First-principles data

crystal & symmetry & system & method & remark & result \\
\hline
one Cu atom on free-standing monolayer graphene with a pore from four removed atoms (one C and its three nearest neighbours) edged by 6 atoms each bearing one H & - & - & r2SCAN+rVV10 & this method missed its lab check & E_ads at the most favorable site, referenced to the isolated atom, positive for binding 1.67 eV; penetration transition-state energy vs. free atom -0.68 eV; adsorption energy at the most stable site relative to bulk Cu, negative if more stable than the bulk 2.47 eV; transition-state energy for passing through the sheet, relative to bulk Cu 3.45 eV; ΔE at the most stable site, relative to an adatom on the defect-free sheet -1.04 eV; energy of the penetration transition state referenced to the adatom on the pristine sheet -0.06 eV \\
HfO4Zr & Pc & C on the O site next to a missing O atom, polar orthorhombic phase, Hf and Zr in alternate (001) planes, charge +1, spin 1/2, on the O site with 2 Hf and 2 Zr at a mean 2.19 Å and the O site with 2 Hf and 2 Zr at a mean 2.19 Å, about C1 symmetry, nucleus: Zr with 6 O at 2.06 to 2.37 Å and 1 C at 2.45 Å, 2.45 Å from the atom with the most spin & hybrid DFT (HSE06) & this charge is never the stable one & atomic f spin population ρ_f (PAW sphere) 0.001 electrons \\
a-SiO2 surface at a coverage of 4.1 Si-CH3 nm⁻² & - & etch step (*O)2Si(CH3)2 + H2O(g) → (*O)Si(CH3)2(OH) + *OH (H2O breaking the Si-O back bond), at the Si that starts bonded to O at 1.64, O at 1.65, C at 1.84 and C at 1.85 Å, whose 1.64 Å bond breaks, 1.45 nm² cell & transition-state theory on rev-vdW-DF2//r2SCAN+rVV10 & r2SCAN+rVV10 missed its lab check on barriers; a higher saddle may lie on the way; may include the release of crowding strain; one patch of a glass that a learned potential made; one site of one small amorphous model & log₁₀[r(1 Torr, 25 °C)/s⁻¹] for reaction from the gas phase (r per free site) -15.1; log₁₀[r(1 Torr, 250 °C)/s⁻¹] for reaction from the gas phase (r per free site) -7.7; log₁₀[r(1 Torr, 600 °C)/s⁻¹] for reaction from the gas phase (r per free site) -3.6; log10 of the elementary-step rate constant in s⁻¹ from the adsorbed state at T = 25 °C -11.5; log10 of the elementary-step rate constant in s⁻¹ from the adsorbed state at T = 250 °C -1.7; log10 of the elementary-step rate constant in s⁻¹ from the adsorbed state at T = 600 °C 3.5 \\
baddeleyite (O2Zr) & - & Cl on the O site next to the H interstitial, charge 0, on the O site with 3 Zr at 2.05 to 2.16 Å, atom: Cl with 5 Zr at 2.44 to 3.19 Å and 9 O at 2.56 to 3.02 Å, part of the defect & PBEsol ΔSCF on r2SCAN geometries & such values missed their lab check, which had only other elements & Cl 2p core-level binding energy shift relative to substitutional Cl on the O site in charge state +1 -0.34 eV \\
amorphous In-Ga-Zn oxide (In:Ga:Zn = 2:1:2) & - & H atom (of a hydroxyl; nearest O at 0.984 and 2.00 Å; its O has Zn at 2.04 Å (which has 4 O), In at 2.23 Å (5 O), In at 2.41 Å (4 O)) at interstitial H (charge -1; as a hydroxyl; nearest metals Zn at 2.6 Å, In at 2.7 Å, In at 2.7 Å, Zn at 2.9 Å and In at 2.9 Å) & DFT (r2SCAN) & such values missed their lab check, which had only other elements; a learned potential made the glass; it may ionize in a larger cell; metals trap two of the electrons, and in HSE06 such forms are almost never as stable as charge +1 & ²H quadrupolar coupling constant (C_Q) 0.246 MHz; EFG tensor asymmetry 0.03 \\
H_O in a-InGaZnO4 (cooling rate 3 K/ps) & - & charge +1, with H bonded to Zn at 1.74 Å, In at 1.88 Å, and 2.88 Å from the nearest O & DFT (r2SCAN) & a learned potential made the glass; this method's wavenumbers just missed their lab check & frequency of the highest harmonic H mode 1448 1/cm; Bader charge of H -0.41 e \\
amorphous 4:2:3 indium-gallium-zinc oxide & - & In atom (bonded to 6 O at 2.16 to 2.25 Å), defect-free, quenched sample 5 & DFT (r2SCAN) & such values missed their lab check, which had only other elements; a learned potential made the glass & C_Q(¹¹⁵In) -90 MHz; EFG tensor asymmetry 0.89 \\
amorphous Ga-Zn oxide (Ga:Zn = 1:5) & - & O atom (bonded to 1 Ga and 2 Zn; 2.70 Å from the defect) at interstitial H (charge +1; as a hydroxyl; nearest metals Ga at 2.3 Å, Zn at 2.6 Å, Ga at 2.7 Å, Zn at 2.9 Å and Zn at 3.1 Å) & DFT (r2SCAN) & not checked against measurements; a learned potential made the glass; without the cell's charged background, about 0.2 eV higher per unit of positive charge; with the core hole its sign may differ & initial-state contribution to the O 1s binding energy shift from the average over O atoms in the defect-free film -0.55 eV; defect-induced initial-state shift in the O 1s binding energy of the same atom -0.03 eV \\